Computed values

We ran rev-vdW-DF2 on diethylzinc on clean Cu(111) (coverage 0.67 per nm², reacted: split into ZnC2H5 (on Cu) and C2H5 (on Cu), 1 Zn-C bond opened) (remark: the same calculation in r2SCAN+rVV10 missed its lab check; other products may be lower) and found that its adsorption energy of the reacted state relative to the gas-phase molecule (negative if exothermic) is -1.11 eV.

When SiCl2 adsorbed on bare α-Al2O3(0001) (coverage 0.73 per nm², reacted: split into Si (on O) and 2 × Cl (on Al), 2 Si-Cl bonds opened) is calculated with ωB97M-V//r2SCAN+rVV10 (remark: not checked against measurements), the adsorption energy of the reacted state relative to the gas-phase molecule (negative if exothermic) is -4.21 eV.

We ran ωB97M-V//r2SCAN+rVV10 on HCl on amorphous HfO2 (6.7 F per nm²) (coverage 0.84 per nm², reacted: split into Cl (on Hf) and H (on O), 1 Cl-H bond opened) (remark: not checked against measurements; one small patch, and a learned potential made the glass; the surface is metastable, as it has a lower form; other products may be lower) and found that its adsorption energy of the reacted state relative to the gas-phase molecule (negative if exothermic) is -1.41 eV.

When Zr(NEtMe)4 adsorbed on amorphous InGaZnO4 with 6.9 OH per nm² (coverage 0.43 per nm², reacted: ZrC12H33N4 (with H from the surface, on Ga and O)) is calculated with RPBE-D3//r2SCAN+rVV10 (remark: not checked against measurements; one small patch, and a learned potential made the glass; the surface is metastable, as it has a lower form; other products may be lower), the adsorption energy of the reacted state relative to the gas-phase molecule (negative if exothermic) is -3.57 eV.

We ran vdW-DF2 on acetic acid adsorbed on bare CoSi2(111), ending in a Si-Co-Si trilayer (coverage 0.91 per nm², reacted: split into C2H3O (on Co and Si) and OH (on Si), 1 C-O bond opened) (remark: not checked against measurements; other products may be lower) and found that its adsorption energy of the reacted state relative to the gas-phase molecule (negative if exothermic) is -1.02 eV.

We ran rev-vdW-DF2//r2SCAN+rVV10 on C2H4/Cl/Si0.5Ge0.5(100)-(2×1) with 1 ML Cl, i.e. one Cl per surface dimer atom (coverage 0.82 per nm², reacted: 1 of its C on 1 Ge, 1 of its C on 1 Si, inserted into a surface bond, and in the surface 1 Ge-Si bond opened) (remark: not checked against measurements; one random arrangement of the alloy; other products may be lower) and found that its adsorption energy of the reacted state relative to the gas-phase molecule (negative if exothermic) is -0.57 eV.

When Co(CO)3(NO) on OH/H-terminated Si(100)-(2×1), one of each per dimer, with the OH groups all on one side of the dimer row (coverage 0.85 per nm², reacted: CoC3HNO4 (with H from the surface, on Si)) is calculated with RPBE-D3//r2SCAN+rVV10 (remark: not checked against measurements; other products may be lower), the adsorption energy of the reacted state relative to the gas-phase molecule (negative if exothermic) is -1.24 eV.

We ran RPBE-D3//r2SCAN+rVV10 on adsorbed CF2 on fluorinated bixbyite-phase Y2O3(111) with a bridging F density of 3.1 nm⁻² (coverage 0.52 per nm², reacted: split into CF (on O and Y) and F (on Y), 1 C-F bond opened) (remark: not checked against measurements; other products may be lower) and found that its adsorption energy of the reacted state relative to the gas-phase molecule (negative if exothermic) is -2.82 eV.